According to PBEsol, CsLuSe₂ (P6₃/mmc, hexagonal) has an ε(0) of 12.9.

At the DD-RSH-CAM level, La2O2Se (I4/mmm) shows a theoretical band gap of 3.85 eV.